According to r²SCAN+rVV10 with HSE06 band edges, a SiO2(100) [P41212]/orthorhombic Ca2SnO4(101) junction has a band offset CBM(SiO2) − CBM(Ca2SnO4) of 1.30 eV. At the r²SCAN+rVV10 with HSE06 band edges level, P63/mmc WSe2(0001) on Fd-3m C(111) shows a band offset CBM(WSe2) − CBM(C) of -2.50 eV. According to r²SCAN+rVV10 with HSE06 band edges, P42/mnm SnO2(100) on F-43m SiC(100), fit 2 has a band offset CBM(SnO2) − CBM(SiC) of -1.15 eV. According to r²SCAN+rVV10 with HSE06 band edges, Fd-3m Ge(100) on Fd-3m C(100) has a band offset CBM(Ge) − CBM(C) of -3.36 eV. At the r²SCAN+rVV10 with HSE06 band edges level, a cubic Mg2Ge(111)/cubic C(111) junction shows a band offset CBM(Mg2Ge) − CBM(C) of -3.81 eV.